formula  space group  system  theory  remark  result
Fe2Co4Pd3Pt3  Cm, monoclinic  -  r²SCAN  doubtful: it includes the strain energy of another functional's geometry  enthalpy of mixing ΔH_mix from the P3m1 end members FeCo2Pd3 and FeCo2Pt3 -9.105 meV atom⁻¹
ZrNiBi  F-43m  (110) surface, 11.0 Å film  LDA  doubtful: it includes the strain energy of another functional's geometry  γ_surf 1.16 J/m^2
ordered GaP0.125As0.5Sb0.375  Cm, monoclinic  neutral antimony antisite on the arsenic site (Sb_As) (site 2 of 4), calculated in a cell of 32 atoms  HSE  -  average nearest-neighbor outward relaxation at the defect site 0.112 Å; max. displacement of host atoms 0.145 Å
Ba2MgBi2  Ibam  -  vdW-DF2  doubtful: it includes the strain energy of another functional's geometry  enthalpy of formation -0.86 eV/atom
ScNi6Ge4  P-6m2, hexagonal  -  r²SCAN  -  lattice constant a 6.745 Å; lattice parameter c 3.642 Å
Ti8Nb2C7N  Cc, monoclinic  widely separated impurity pair  MACE-MPA-0 (machine-learned potential)  -  pair interaction energy (negative = attractive) -0.025 eV
Pt2Zn3Sn2  P63/mmc, hexagonal  neutral platinum antisite on the zinc site (Pt_Zn) (9-fold site), calculated in a cell of 42 atoms  r²SCAN  -  density of states N(E) averaged over approximately EF ± 0.4 eV 0.272 states/eV per atom
NbAu2  P6/mmm  Re substituting for Au, 8.33% Re  r²SCAN  -  lattice constant a 4.640 Å; lattice parameter c 2.772 Å; average bond length at the dopant site (11 nearest neighbors) 2.817 Å; volumetric strain based on volume per atom 0.141 %
Y2CuS2Te2O14  P-1, triclinic  substitutional selenium impurity at the sulfur site (Se_S), substituted fraction x = 1/6  HSE  doubtful  theoretical widest band gap in the vicinity of the Fermi level 4.114 eV
K2PbSn2Se4  C2/m  -  MACE-MPA-0 (machine-learned potential)  -  incompressibility 16 GPa
BaZrAs2O8  C2/m, monoclinic  substitutional tin impurity at the arsenic site (Sn_As), substituted fraction x = 1/8  HSE  doubtful: two programs disagree under PBEsol  ΔE_sub 2.76 eV
MgTiCuIn  -  film, in (110) orientation,, ~11 Å thick, outermost In replaced by Ga  HSEsol  -  magnetic moment 0.29 μB per atom